Computed values

Within MACE-MPA-0 (machine-learned potential), Cd3MnTe4 (space group Pmm2) is found to have an energy of formation of -0.41 eV/atom.

Within DFT-PBE, In2Ni3Pd3Sb2 (space group Pmm2, no. 25) (remark: doubtful: it includes the strain energy of another functional's geometry) is found to have an energy of formation of -0.20 eV/atom.

wurtzite aluminum nitride was studied in vdW-DF-cx, where its energy of formation equals -1.57 eV/atom. When it is measured, the formation enthalpy is -318 kJ/mol (298.15 K).

Within rSCAN, SnWO5 (space group I4mm) (remark: doubtful: it includes the strain energy of another functional's geometry) is found to have an energy of formation of -1.88 eV/atom.

Within PBE+D3(BJ), ordered CaBr0.5I1.5 (space group P3m1, no. 156) is found to have an energy of formation of -2.03 eV/atom.

Within DFT (LDA), CdVO3 (space group Cmcm) (started as Cmc21) is found to have an energy of formation of -2.00 eV/atom.

Within DFT-PBE, Co4InSc4Zn3 (space group Amm2, no. 38) is found to have an energy of formation of -0.27 eV/atom.

Within PET-MAD-S 1.6 (machine-learned potential), AlIn6P7 (space group R3m, no. 160) is found to have an energy of formation of -0.41 eV/atom.

AuBiBr4 (space group Cmmm, no. 65) was studied in SevenNet-0 (machine-learned potential) (remark: doubtful: it includes the strain energy of another functional's geometry), where its energy of formation equals -0.58 eV/atom.

Within PET-OMat-S (machine-learned potential), rhenium ditelluride (ReTe2) (space group P6_3/mmc, no. 194) (remark: doubtful: it includes the strain energy of another functional's geometry) is found to have an energy of formation of 0.17 eV/atom.

RuMoWTiO8 (space group Pm) was studied in DFT-PBEsol, where its energy of formation equals -2.08 eV/atom.

CoNiPt2 (space group P3m1, no. 156) was studied in DFT (LDA) (remark: doubtful: it includes the strain energy of another functional's geometry), where its energy of formation equals 0.05 eV/atom.